DFT results

With binary-encounter-Bethe (BEB) theory on Hartree-Fock orbitals with an ωB97M-V threshold, we obtain for gaseous HfF2(NMe2) (name: (dimethylamido)difluorohafnium) (remark: not checked against measurements; Hartree-Fock's electronic state may differ from DFT's) a total electron impact ionisation cross-section at 50 eV of 11.8 Å², a total electron impact ionisation cross-section at 70 eV of 12.9 Å², a total electron impact ionisation cross-section at 100 eV of 13.0 Å², a total electron impact ionisation cross-section at 200 eV of 10.9 Å², a total electron impact ionisation cross-section at 500 eV of 6.69 Å² and a total electron impact ionisation cross-section at 1000 eV of 4.14 Å².

Calculations on gaseous HfCp2(OH) (name: bis(cyclopentadienyl)(hydroxo)hafnium) with binary-encounter-Bethe (BEB) theory on Hartree-Fock orbitals with an ωB97M-V threshold (remark: not checked against measurements; Hartree-Fock's electronic state may differ from DFT's) yield a total electron impact ionisation cross-section at 50 eV of 26.6 Å², a total electron impact ionisation cross-section at 70 eV of 28.0 Å², a total electron impact ionisation cross-section at 100 eV of 27.2 Å², a total electron impact ionisation cross-section at 200 eV of 21.6 Å², a total electron impact ionisation cross-section at 500 eV of 12.7 Å² and a total electron impact ionisation cross-section at 1000 eV of 7.69 Å².